formula & space group & functional & refractive index calculated with the PBEsol functional & PBEsol birefringence \\
\hline
Hf1 Pb1 Se4 Tl2 & C2/c, monoclinic & PBEsol, on the structure from r²SCAN+rVV10, of the electrons alone & 3.502 & 0.129 \\
Au1 C3 Mg1 N3 & P2$_1$/m, monoclinic & PBEsol, on the structure from r²SCAN, of the electrons alone, at long wavelengths & 1.945 & 0.180 \\
Be1 C1 N2 & I-4m2, tetragonal & PBEsol, on the structure from r²SCAN, of the electrons alone, at long wavelengths & 1.920 & 0.692 \\